Simulation summary

Task: estimate the r2SCAN result for the Li(Ga)–Sc(Ga) pair in wurtzite gallium nitride [P6₃mc] (charge -2, Cs symmetry, local vibrational mode: the 2nd highest of 9, mostly of atoms other than the defect's Li) (remark: may lie within the host's longitudinal optical band).
Answer: fraction of the mode's kinetic energy on one N atom 2.03 Å from the defect Li atom 0.43, fraction of the mode's kinetic energy on an N atom 2.01 Å from the defect's Li (larger fraction of 2 such atoms) 0.09, fractional contribution to the mode's kinetic energy from the smaller contributor of 2 nitrogen atoms 2.01 Å from the defect's lithium 0.08 and fraction of the mode's kinetic energy on one N atom 2.05 Å from the defect Li atom 0.08

Task: estimate the r2SCAN result for the Be(In)–N(P) pair in zinc-blende indium phosphide (charge +2, Cs symmetry, local vibrational mode: the 3rd highest of 9 found about its light atoms, an asymmetric P-Be-P stretch).
Answer: proportion of the vibrational mode's kinetic energy localised on the beryllium of the defect 0.81, kinetic energy fraction of the mode localized on the larger contributor of the 2 P neighbors at 2.16 Å from the defect Be 0.09, fraction of the mode's kinetic energy on a P atom 2.16 Å from the defect's Be atom (smaller fraction of 2 such atoms) 0.09 and displacement angle θ relative to ⟨110⟩ (defect Be) 0 °